DFT results

formula  space group  case  method  remark  hole eff. mass (directional harmonic avg.) [m₀]
AlB2N3  Fmm2, no. 42  at 1.5 GPa  rev-vdW-DF2  doubtful  1.005